Calculated properties

PET-OMat-S (machine-learned potential) gives Mn_Ti in Ti₂TaSn (space group P4₂/mmc, no. 131) (substitution level 1/16) a substitution energy of 0.50 eV.
DFT-PBEsol gives Cd substituting for Ga in MgGa2SiN4 (space group I-42m) (1 in 10) a substitution energy of 3.70 eV.
DFT (r2SCAN) gives Ga substituting for Si in MoIrSi (space group Pnma) (1 in 8) a substitution energy of 1.34 eV.
DFT (r2SCAN) predicts that Ta_Mo (site 1 of 2) in TiMo₂VS₈ (space group P3m1, no. 156) (substitution level 1/6) (remark: doubtful: it includes the strain energy of another functional's geometry) has a substitution energy of -0.63 eV.
BEEF-vdW predicts that Cu_Ag (next to 6 Ag and 6 Pt) in Pt₂Ag₃ (space group R3̄m, no. 166) (substitution level 1/21) (remark: doubtful: it includes the strain energy of another functional's geometry) has a substitution energy of -0.02 eV.
DFT-PBEsol gives Ni_Pt (next to 12 Pt) in Pt₇Cu (space group Fm3̄m, no. 225) (substitution level 1/28) a substitution energy of -0.08 eV.
optB88-vdW gives In_Pd (4-fold site) in La₂Pd₃IrSn₄ (space group C222, no. 21) (substitution level 1/9) (remark: doubtful: it includes the strain energy of another functional's geometry) a substitution energy of 1.36 eV.
DFT (LDA) gives Mg_Sn in SnGeSi₃ (space group R3̄m, no. 166) (substitution level 1/6) (remark: doubtful: it includes the strain energy of another functional's geometry) a substitution energy of 1.38 eV.
hybrid DFT (HSE06) predicts that Ge_Si in beta-ZrSi (substitution level 1/12) has a substitution energy of 0.29 eV.
r²SCAN+D3(BJ) gives Li_Mg in Mg₂RuH₄ (space group Cmcm, no. 63) (substitution level 1/16) a substitution energy of 1.01 eV.
MACE-MPA-0 (machine-learned potential) predicts that Ti_Cu in rhombohedral beta-CuCNS (substitution level 1/16) has a substitution energy of -0.59 eV.
hybrid DFT (HSE06) predicts that Ag substituting for Ni (next to 9 Ni and 3 Si) in Ni5Si (space group P-62m) (1 in 30) (remark: doubtful: it includes the strain energy of another functional's geometry) has a substitution energy of 1.38 eV.